First-principles data

Compound	System	Functional	Remark	Total net spin on aluminum atoms [electrons]	Total net spin on beryllium atoms [electrons]	Total net spin on hydrogen atoms [electrons]	Total net spin on nitrogen atoms [electrons]
2H-aluminum nitride	Be–H complex (Be_Al–Hᵢ), charge -1, spin 1/2, about Cs symmetry	HSE06	this charge is never the stable one	0.08	0.00	0.53	0.39